Computed values

According to GGA-PBEsol, the band of the symmetric C-H stretch of CH3 bonded to S (one mode per cell) at the reacting site after the step OH* + MeSO3H → O3SMe* + H2O on hydroxylated (-111) surface of monoclinic HfO2 with 2.3 terminal OH/nm² and 2.3 bridging OH/nm² (1.3 nm² cell) (remark: the product may have lower forms) has a mean length of the stretching bonds of 1.100 Å. According to r2SCAN+rVV10, the reaction B-O + HBr → B-Br + H-O of one molecule with one B-O bond in BPSG with an atomic ratio B:P:Si = 3:2:14 (modeled as Si28B6P4O75) (at one 1.36 Å bond picked as typical, with the attacked B bonded to 3 O, and the leaving O to 1 B and 1 Si at an angle of 137° to the bond, with the molecule beside it, before it reacts) (remark: the glass is a bond-switching model) has a Bader charge of the attacked B of 2.44 e, a Bader charge of the leaving O of -1.62 e, a Bader charge of the molecule's Br of -0.20 e and a Bader charge of the transferred H of 0.22 e. According to r²SCAN, an O atom (bonded to 3 Ga; 2.87 Å from the defect) at an O vacancy holding one H (charge +1; as H on metal; the missing O was bonded to 1 In and 3 Ga; nearest metals Ga at 1.9 Å, Ga at 1.9 Å, Ga at 2.2 Å, In at 2.3 Å and Ga at 3.4 Å) in amorphous InGaO_x (In/Ga = 1/2) (remark: not checked against measurements; a learned potential made the glass; without the cell's charged background, about 0.2 eV higher per unit of positive charge; with the core hole its sign may differ) has an initial-state O 1s binding-energy shift (relative to its element's mean in the defect-free film) of -0.36 eV and an initial-state O 1s binding-energy shift (relative to the same atom without the defect) of 0.01 eV. According to r2SCAN with HSE06 band edges, W incorporated on the Pb sublattice (WPb) in orthorhombic perovskite lead zirconate [Pbam, orthorhombic] (on the 4h site with 8 O neighbours at a mean 2.73 Å, with the pure elements as reservoirs) (remark: not checked against measurements) has a formation energy with Fermi level in mid gap of -0.27 eV and a most stable charge with Fermi level in mid gap of 4 e. According to rev-vdW-DF2, Cp adsorbed on Si-terminated NiSi2(111) precovered with 7.8 O per nm² (1.15 nm² cell) (remark: the layer has a lower arrangement that the search missed; the search may have missed a lower arrangement of the layer; may include a further rebuilding of the surface) has a shortest bond from adsorbate C to surface Si of 1.94 Å, a shortest bond from adsorbate C to surface Ni of 2.11 Å and a longest C-C bond length within the adsorbate of 1.54 Å. At the r2SCAN+rVV10 level, the reaction La-O + NH3 → La-NH2 + H-O of one molecule with one La-O bond in amorphous La2Hf2O7 (at one 2.41 Å bond picked for a low transition state and for a low product, with the attacked La bonded to 6 O, and the leaving O to 1 Hf and 2 La at angles of 86° and 117° to the bond, with the molecule beside it, before it reacts) (remark: a learned potential made the glass; other bonds change too) shows a Bader charge of the attacked La of 2.13 e, a Bader charge of the leaving O of -1.36 e, a Bader charge of the molecule's N of -1.42 e and a Bader charge of the transferred H of 0.45 e. According to DD-PBE0 on HSE06 geometries, Ni on La's site in hexagonal La2O3 [P-3m1] (charge +1, spin 2, about Cs symmetry, nucleus: O with 1 Ni at 1.86 Å and 3 La at 2.52 to 2.67 Å, 1.86 Å from the atom with the most spin, mean of 2 alike) (remark: a lower, rearranged state exists) has an isotropic ¹⁷O hyperfine coupling a of -12.9 MHz, an axial ¹⁷O hyperfine coupling b (A∥ = a + 2b) of 3.97 MHz, a quadrupole coupling eQVzz/h of ¹⁷O of -3.43 MHz and a net spin on the atom (in its Voronoi cell) of 0.280 electrons. At the PBEsol on HSE06 geometries level, the Bi-Au pair (BiSi–AuSi) in diamond cubic silicon (charge +1, spin 3/2, about C3v symmetry, nucleus: Si with 3 Si at 2.34 Å and 1 Au at 2.41 Å, 2.41 Å from the atom with the most spin, mean of 3 alike) (remark: the ground state is unsure; not a gapped ground state in this method) shows a net spin on the atom (in its Voronoi cell) of 0.228 electrons.